Simulation summary

According to DFT (r2SCAN), a (211)-oriented surface of tetragonal Hf₂Ni in I4/mcm (NM calculation) has a workfunction of 4.09 eV.
According to DFT (r2SCAN), B2 PtAl in Pm3̄m has a calculated density of 12.79 g/cm³, a formation energy ΔEcp relative to the most competing phases of 126 meV per atom, an E_coh of 5.62 eV atom⁻¹ and a total density of states (TDOS) at EF of 0.31 per eV per atom. Measurements on PtAl (P213) find a density of 12.8 g/cm³ (X-ray).
At the hybrid DFT (HSE06) level, VPtAl in F-43m shows a computed band-gap energy of 0.84 eV.
According to DFT (r2SCAN), tetragonal RhAuSn₄ in P4/mmm has a magnetization M of 0.00 μB per atom.